Computed values

| crystal | symmetry | system | theory | remark | result |
|---|---|---|---|---|---|
| cubic rocksalt (B1) GaN with calcium and niobium substituting 16.7% and 8.33% of the cations, respectively | - | σ = 0, single SQS configuration, Ga36Ca8Nb4N48 | HSE06 on r2SCAN+rVV10 geometries | not checked against measurements | valence band edge relative to the wurtzite VBM, with levels aligned at the anions -0.13 eV; conduction band minimum relative to that of the wurtzite phase, anion-aligned 0.13 eV |
| adsorbate-free Co(0001) surface | - | ordered monolayer of the carboxylic acid C7H5F9O2 (R-COOH → RCOO* + ½ H2, R = 1H,1H,2H,2H-perfluorohexyl), coverage 3.17 molecules nm⁻², 1 per surface cell | rev-vdW-DF2 | this kind of calculation missed its lab check; such changes were mostly too negative | overlayer-induced change in work function ΔW -0.25 eV |
| cubic copper oxide (Cu2O) | Pn-3m | nitrogen hopping between interstitial positions, path: the lowest for long-range travel, charge +1 | DFT-r2SCAN | a rival form or path lies close; the supercell may bias an open shell's anisotropy; not checked against measurements | activation energy for migration under hydrostatic strain, volume change -1.5% 0.925 eV; activation energy for migration under hydrostatic strain, volume change +1.5% 1.028 eV; migration energy at -2% biaxial strain in the (001) plane for the most favorable orientation 0.987 eV; migration energy at +2% biaxial strain in the (001) plane for the most favorable orientation 1.006 eV; lowest migration barrier over all orientations with uniaxial stress along [110] giving -1% strain 0.948 eV; lowest migration barrier over all orientations with uniaxial stress along [110] giving +1% strain 0.964 eV |
| 5-coordinate surface site on α-AlF3(01-12) | - | ligand transfer F* + AlCl(CH3)2 → Cl* + AlF(CH3)2, which hands Cl to a top Al atom (originally bonded to 5 F; already with 2 Cl in place of as many F), 1.92 nm² surface cell | ωB97M-V//r2SCAN+rVV10 | not checked against measurements; other bonds change too; the ligand ends on another atom | ΔE_rxn (separated reactants → separated products) 0.54 eV; desorption energy of the gaseous reaction product 1.52 eV |
| C2H2 on clean monoclinic ZrO2(-111) | - | 0.75 intact molecules per nm² | r2SCAN+rVV10 | - | vacuum level shift upon adsorption -0.03 eV |
| Al-terminated NiAl(100) with an adlayer of NH2 | - | surface cell area 1.0 nm² | rev-vdW-DF2 | not checked against measurements; the surface itself rearranges; at best metastable in rev-vdW-DF2 | integral formation energy per adsorbate at 13.1 nm⁻², NH3(g)/H2(g) references -0.88 eV |
| α-cristobalite-type SiO2(101) with a surface fluorine concentration of 4.9 × 10¹⁸ atoms m⁻² | - | Al atom (bonded to O and 2 C, and to O of the surface) of intact adsorbed AlMe2(OiPr), surface concentration Γ = 0.61 nm⁻² | r2SCAN ΔSCF on r2SCAN+rVV10 geometries | its lab check passed, but had no case like this; its calibration, in a metal, may not carry over | Al 2p3/2 binding energy (referenced to the vacuum level of the adsorbate-free surface, calibrated to one measured line) 80.00 eV |
| gaseous Y(OMe)2 | - | name: dimethoxoyttrium | G0W0@ωB97X-D3(BJ)//ωB97X-D3(BJ) | not checked against measurements | negative of the energy of occupied level 1 relative to vacuum, counted from the highest, degenerate levels grouped 5.7 eV; negative of the energy of occupied level 2 relative to vacuum, counted from the highest, degenerate levels grouped 10.2 eV; negative of the energy of occupied level 3 relative to vacuum, counted from the highest, degenerate levels grouped 10.4 eV; negative of the energy of occupied level 4 relative to vacuum, counted from the highest, degenerate levels grouped 14.3 eV; negative of the energy of occupied level 5 relative to vacuum, counted from the highest, degenerate levels grouped 14.9 eV; negative of the energy of occupied level 6 relative to vacuum, counted from the highest, degenerate levels grouped 15.1 eV |
| bare (100)-oriented TiC surface | - | ordered monolayer of the amine C4H11N (R-NH2 → RNH2*, R = butyl), coverage 4.29 molecules nm⁻², 2 per surface cell | BEEF-vdW on rev-vdW-DF2 geometries | not checked against measurements | reaction energy per molecule relative to the uncoated surface and gas-phase molecules (negative = favorable) -0.72 eV; bare-substrate work function 4.65 eV |
| a rearranged form of bare β-Si3N4(0001), after replacing 2.7 N per nm² by 3 Br each | - | 1.50 nm² cell | RPBE//r2SCAN+rVV10 | a rebuilt layer, which a real surface needn't reach | vacuum-level shift ΔE_vac from the unmodified surface, with the slab-interior potential as reference 0.02 eV |
| bare Al(111) slab | - | C atom (in C6H18HfN3; bonded to 3 H and N; one of 6 alike) of the adsorbed product of the step Hf(NMe2)4 → Hf(NMe2)3* + NMe2*, surface concentration Γ = 0.91 nm⁻² | RPBE ΔSCF on r2SCAN+rVV10 geometries | not checked against measurements; the product may have lower forms; the hole is probably overscreened in this small cell; a charge-transfer final state, so the main line may lie higher | core-level C 1s binding-energy shift (relative to C bonded to 3 H and N in gaseous Hf(NMe2)4, a mean over 8 such atoms, after adding the adsorbate-free surface's work function) -0.65 eV |
| P substituting for Rh at the Σ3 (111)[1-10] symmetric tilt grain boundary in RhAl with the CsCl structure | - | solute coverage of one atom per 0.61 nm² | DFT-PBEsol | not checked against measurements; the fracture surfaces are metastable | Rice-Wang change in work of separation per solute atom, solute at its most stable site on either fracture surface (negative if embrittling) -1.63 eV |
| GaN(0001) with 0.75 ML OH and 0.25 ML H2O together capping every top Ga atom | - | N atom (in C5H16NSi, which has no bond to the surface; bonded to H, 2 C and Si; donating an H bond to O) of reacted SiMe3(NMe2) (turned into C5H16NSi (with H from the slab, with no bond to the surface)), surface concentration Γ = 0.95 nm⁻² | HSE06 ΔSCF on r2SCAN+rVV10 geometries | its lab check passed, but had no case like this; the slab has an unscreened polarization field; the surface is metastable, as it has a lower form; the slab's own field lowers the top's lines by roughly 0.2 eV against the substrate's; other products may be lower | N 1s binding energy (referenced to the vacuum level of the adsorbate-free surface, calibrated to one measured line) 406.37 eV; N 1s binding energy shift relative to the substrate peak 4.00 eV |
| I41/amd TiO2 (anatase) as a freestanding (101) slab 4 cation layers thick | - | 2×1 cell of 39 Å² with 1 (O → 2 Cl) exchanges per face | r2SCAN+rVV10 | not checked against measurements | cation interlayer relaxation Δd_1,2 vs. bulk (counted from the surface inward, top and bottom averaged) 0.7 %; cation interlayer relaxation Δd_2,3 vs. bulk (counted from the surface inward, top and bottom averaged) 0.4 % |
| Mo substituting for Al at the Σ5 (210)[001] symmetric tilt grain boundary in CsCl-type RuAl | - | one solute atom per 1.19 nm² | DFT-PBEsol | not checked against measurements | Rice-Wang change in work of separation per solute atom, solute at its most stable site on either fracture surface (negative if embrittling) 0.23 eV |
| ZrSiO4 | I41/amd | Al on Si's site next to N on O's site, charge +3, spin 1/2, about C1 symmetry, nucleus: Al with 4 O at 1.70 to 1.81 Å, part of the defect, 2.94 Å from the atom with the most spin | r2SCAN on HSE06 geometries | the isotropic part lacks core polarization | ²⁷Al isotropic hyperfine coupling constant -0.34 MHz; b(²⁷Al) = (A∥ − A_iso)/2 0.67 MHz |
| amorphous multicomponent oxide with In, Ga and Zn cations in a mole ratio of 1:2:1 | - | O atom (bonded to 1 In and 2 Ga; 2.86 Å from the defect) at interstitial H (charge -1; as H on metal; nearest metals Ga at 1.6 Å, Zn at 2.6 Å, Ga at 2.8 Å, Zn at 2.9 Å and In at 3.0 Å) | DFT-r2SCAN | such values missed their lab check; a learned potential made the glass; usually not the lowest form at this charge; includes a lasting rearrangement of the glass | ¹⁷O quadrupole coupling C_Q (eQV_zz/h) 5.50 MHz; ηQ 0.69 |
| amorphous In-Ga oxide (In:Ga = 1:5) | - | Ga atom (bonded to 5 O; 3.13 Å from the defect) at an O vacancy holding two H (charge +2; as one H on metal and a hydroxyl; the missing O was bonded to 1 In and 2 Ga; nearest metals Ga at 1.8 Å, Ga at 1.9 Å, In at 2.3 Å, Ga at 3.1 Å and Ga at 3.3 Å) | LAK on r2SCAN geometries | such values missed their lab check; a learned potential made the glass; the sign means little, as η is near 1 | NQCC C_Q for Ga-71 10.1 MHz |
| amorphous In-Ga mixed oxide with a molar In-to-Ga ratio of 1:2 | - | In atom (bonded to 6 O at 2.08 to 2.45 Å), defect-free, melt-quenched sample 5 | r2SCAN with semicore states | such values missed their lab check, which had only other elements; a learned potential made the glass | ¹¹⁵In C_Q -293 MHz |
| Pd at an Ta site in a-TaB2 | - | arithmetic mean over sites | RPBE on r2SCAN geometries | not checked against measurements; a learned potential made the glass | ΔE_sub, reference: bulk Pd, bulk Ta 1.63 eV |
| SiCl2I(ads) → SiCl2(ads) + I(ads) on NiSi(010) (Ni/Si termination, b < a < c) | - | - | optB88-vdW//rev-vdW-DF2 | the same calculation in rev-vdW-DF2 missed its lab check | activation energy (Ea) relative to the adsorbed reactant state 0.11 eV |
| AsH3 adsorbed on fluorinated bixbyite Y2O3(111), with 3.1 bridging F per nm² | - | coverage 0.52 per nm², intact | HSE06-D3//r2SCAN+rVV10 | not checked against measurements | binding energy to the surface (negative if bound) -0.68 eV |
| Cl in place of Mo at the coincidence heterointerface of tetragonal MoSi2(110) and O-terminated trigonal α-quartz SiO2(0001) | - | substituting for Mo on the interface plane, one solute atom per 1.59 nm², matched at 9:7 surface cells, rotated by 19°, SiO2 strained by 4.4% and 4% | DFT-r2SCAN | not checked against measurements; an idealized interface, with no sites tried inside the SiO2; the partner has distorted; an atom of the other material was displaced; the solute relaxes over 1 Å off that site | segregation energy relative to a substitutional site in bulk MoSi2 (negative = favorable segregation) -8.07 eV |
| second transition state in the aqueous cleavage of the Si-C bond of Si(OH)F2-CH3 (a cluster model of a low-k organosilicate) by water (helped by NH3) | - | 3 further explicit waters, etchant at 1 mol/L, associative path; at this point: Si-C breaks and H transfer | ωB97M-V/SMD//B3LYP-D4 | - | Si-C WBO (bond to leaving group) 0.36; q_IAO(central Si) 1.95 e; partial charge on the leaving carbon from intrinsic atomic orbital analysis -0.83 e |
| Al2O3 on GaN(0001) | - | O vacancy (charge 0; 1.1 Å into the amorphous Al2O3 from the interface at the Ga face (0001) of GaN; nearest its centre are Al at 1.7 Å, Ga at 1.8 Å and Al at 2.2 Å) in a stack | PBEsol on HSE06 geometries | atoms' shifts narrowly missed their lab check; one small model of the interface; the glass has partly ordered | initial-state Ga 2p XPS shift produced by the defect at a single atomic site 3.4 Å from its center -0.04 eV; initial-state Al 2p XPS shift produced by the defect at a single atomic site 3.5 Å from its center 0.21 eV; initial-state Al 2p XPS shift produced by the defect at a single atomic site 3.6 Å from its center 0.07 eV |
| 4H-SiC | P63mc | Al_Si–V_C center, lowest-energy configuration for each charge state | DFT-HSE06 | the spin is unsure; not checked against measurements | minimum principal component of the elastic dipole tensor, charge state -1, Fermi level at the valence band maximum (positive for expansion) -11.3 eV; intermediate principal value of the elastic dipole tensor (positive = expansive) for charge state -1, Fermi level at the VBM -3.8 eV; largest elastic dipole eigenvalue at charge -1, Fermi energy at the valence-band maximum (positive if the lattice expands) 18.5 eV |
| F_O defect in amorphous Ga2O3 | - | mean over 7 sites with 3 Ga around the defect's anion, Fermi level at the conduction band minimum, against ½F2 and ½O2 | DFT-HSE06 | a learned potential made the glass; not checked against measurements | defect formation energy, q = +1 0.66 eV |
| amorphous multicomponent oxide with In, Ga and Zn cations in a mole ratio of 2:2:1 | - | O atom (of a hydroxyl; neighbours Zn at 2.02 Å (which has 4 O), Ga at 2.03 Å (5 O), In at 2.30 Å (6 O); H at 0.971 Å; 0.97 Å from the defect) at interstitial H (charge +1; as a hydroxyl; nearest metals Ga at 2.4 Å, In at 2.5 Å, Ga at 2.5 Å, Zn at 2.6 Å and Ga at 2.9 Å), broadening = 1 eV, energy calibrated to expt. ZnO peak | r2SCAN with half a core hole | such values missed their lab check; a learned potential made the glass | oxygen K-edge XAS onset (0.25 Mb cross-section threshold) 534.36 eV; centroid energy of the O K-edge absorption spectrum between 528 and 548 eV 539.99 eV; O K-edge XANES peak energy (peak 1 of 4) 537.7 eV; absorption peak position E_peak at the O K edge (peak 2 of 4) 539.8 eV; energy of the 3rd of 4 peaks in the O K-edge XAS spectrum 543.0 eV; energy of the 4th of 4 peaks in the oxygen K-edge X-ray absorption spectrum 546.8 eV |
| polar α-In2Se3-type monolayer In2Te3 covered with a monolayer of SnSe2 | - | commensurate 2×2/√3×√3 heterobilayer, twist angle 30°, strain applied to the polar layer, whose dipole points at SnSe2 on its 4-fold coordinated face | r2SCAN+rVV10 | not checked against measurements; rough, as the gap is nearly or fully closed | valence band maximum relative to the vacuum above (at 0.50 of the way from Γ to K in the supercell's folded zone) -5.294 eV; layer 1 contribution to the VBM (layers counted from the bottom) 100 %; layer 2 contribution to the VBM (layers counted from the bottom) 0.00 %; EC(supercell Γ) − E_vac(top) -5.296 eV; layer-resolved CBM weight (layer 1, numbered bottom to top) 1 %; layer-resolved CBM weight (layer 2, numbered bottom to top) 99 % |
| WN | Pm-3m | B migration by the interstitial mechanism, at the highest saddle for diffusion in three dimensions, B next to 1 N | DFT-r2SCAN | - | Bader charge on B 0.60 e; QTAIM atomic basin volume of B 5.1 Å³ |
| gaseous MnCp(CO)(PF3) | - | name: carbonyl(cyclopentadienyl)(trifluorophosphine)manganese | binary-encounter-Bethe (BEB) theory on Hartree-Fock orbitals with an ωB97M-V threshold | not checked against measurements; a ground state's spin is unsure | total electron-impact ionization cross section Q_ion(8 eV) 0.140 Å²; total electron-impact ionization cross section Q_ion(10 eV) 0.578 Å²; total electron-impact ionization cross section Q_ion(12 eV) 1.40 Å²; total electron-impact ionization cross section Q_ion(15 eV) 2.57 Å²; total electron-impact ionization cross section Q_ion(20 eV) 5.55 Å²; total electron-impact ionization cross section Q_ion(30 eV) 11.7 Å² |
| transition state for the gas-phase protolysis reaction WF5I + HI → WF4I2 + HF | - | singlet pathway | ωB97X-D3(BJ) | - | length of the forming H–F bond 1.30 Å; Mayer bond order of the incipient H···F bond 0.26 |